Computed values

formula  space group  functional  resistivity times mean free path along worst axis [×10⁻¹⁶ Ω m²]
NpAuGa  P6_3/mmc  DFT-r2SCAN  28.5